Computed values

Crystal	Functional	Remark	dTS(C-H), breaking bond [Å]	TS H···O distance (bond formation) [Å]	Rigid-slab imaginary frequency at the first-order saddle point, given as a positive number [cm-1]	Total net Bader charge of the adsorbed species in the TS geometry [e]	ΔZPE‡ (forward) [eV]
the reaction CH3C(O)CHCHCHCH* + O* → CH3C(O)CHCHCHC* + OH* on Ru(0001)	rev-vdW-DF2	close to its periodic image, so may depend on the cell's size	1.48	1.26	1594	-1.59	-0.12